Computed values

compound & space group & functional & E$_{form}$ [eV/atom] \\
\hline
Al$_{8}$Zn$_{9}$La$_{2}$ & R$\bar{3}$m, rhombohedral & r²SCAN & -0.22 \\